Calculated properties

| crystal | symmetry | functional | result |
|---|---|---|---|
| KAg2NbSe4 | Ama2, no. 40 | r2SCAN+rVV10 | nearest neighbours (Nb–Se) 2.41 Å; nearest neighbours (Ag–Se) 2.59 Å; nearest neighbours (K–Se) 3.50 Å |
| KPO2NH | R-3, no. 148 | r²SCAN | nearest neighbours (N–H) 1.03 Å; nearest neighbours (P–O) 1.49 Å; nearest neighbours (K–O) 2.75 Å |